{"formula": "amorphous Si3N4 with 4.3×10¹⁴ cm⁻² NH2 and 4.3×10¹⁴ cm⁻² NH", "case": "reaction Ru(dmbd)(CO)3 → RuC9H10O3(NH2)* (in which the surface's Si-N bond parts, with what it took from the surface in brackets; Ru(dmbd)(CO)3 = tricarbonyl(2,3-dimethylbutadiene)ruthenium) at a full inhibitor layer of acetic acid (bound by AcOH + NH2* → C2H3O2* + NH3; 4.3 per nm²), 1.16 nm² cell", "xc": "r²SCAN+rVV10", "remark": "one patch of a glass that a learned potential made; the slab has a lower form", "O–Si distance of the forming or breaking bond in the activated complex [Å]": 2.15, "C–N distance of the forming or breaking bond in the activated complex [Å]": 1.49, "Si–N distance of the forming or breaking bond in the activated complex [Å]": 1.94}